* Na2AgCl3 in P-3m1, #164: hybrid DFT (HSE06) calculated least direct gap 3.63 eV
* MnFeO3 in Cc: r2SCAN+U calculated least direct gap 1.45 eV
* Ag2HgO2 in C2/c, #15: hybrid DFT (HSE06) calculated least direct gap 1.02 eV
* Tl2TeBr2Cl4 in I4/m, #87: G₀W₀@HSE06 least direct gap by G0W0 from HSE06 4.11 eV, excess of the least direct gap over the band gap by G0W0 from HSE06 0.34 eV
* Sr2SiS4 in P21, #4: r2SCAN+rVV10 volume 24.1 Å³ per atom
* Mn3F8 in P-1, #2: r2SCAN+U calculated least direct gap 1.16 eV
* AgHgSCl in P2/m, #10: r2SCAN+rVV10 volume 24.1 Å³ per atom
* MnWCl5 in C2/m, #12: r2SCAN+U+rVV10 density 4.15 g/cm³, energy above competing phases 16 meV/atom